First-principles data

r2SCAN predicts that an In atom (bonded to 6 O at 2.10 to 2.55 Å) in InGaZnO4 in a low-density amorphous state at 5.53 g/cm³ (defect-free, melt-quenched sample 1) (remark: such values missed their lab check, which had only other elements; a learned potential made the glass) has a quadrupole coupling C_Q of ¹¹⁵In of 228 MHz and a field-gradient asymmetry η of 0.27.